the gas-phase ion-pair formation e⁻ + AlMe3(CO) → AlMe2(CO)⁺ + CH3⁻ + e⁻ / ωB97M-V//ωB97X-D3(BJ) (remark: not checked against measurements) / thermochemical reaction threshold ΔE(0 K) 9.19 eV
gas-phase dissociative ionization e⁻ + InMe(NMe3) → In(NMe3) + CH3⁺ + 2 e⁻ / PBE0-D3(BJ)//ωB97X-D3(BJ) (remark: not checked against measurements) / thermochemical reaction threshold ΔE(0 K) 12.19 eV